Computed values

When As₂Se₂Te (space group Cmc2₁) is calculated with r2SCAN+rVV10 (remark: without LO-TO splitting), the highest-frequency Γ mode without LO–TO splitting is 268 cm^-1.